Computed values

* Mo₂VN₃ (molybdenum vanadium nitride) in Amm2, #38: HSE06 density of states within about 0.2 eV of the Fermi energy 0.393 states/eV per atom